Computed values

| Compound | Symmetry | Functional | Result |
|---|---|---|---|
| Mn2Pt4Cu3 | C2/m | DFT-r2SCAN | states at the Fermi level per eV per atom of its element (Mn 3d) 0.20; states at the Fermi level per eV per atom of its element (Pt 5d) 0.35; states at the Fermi level per eV per atom of its element (Cu 3d) 0.11 |
| monoclinic Hf₃Se₄ | No. 12 | DFT-r2SCAN | bulk modulus 86 GPa |
| tetragonal KAgH₂ | No. 122 | DFT-r2SCAN | mean Bader basin volume (K) 21.0 Å³; mean Bader basin volume (Ag) 25.2 Å³; mean Bader basin volume (H) 8.8 Å³ |
| WFe5 | F-43m | DFT-r2SCAN | net magnetic moment 1.92 μB per atom |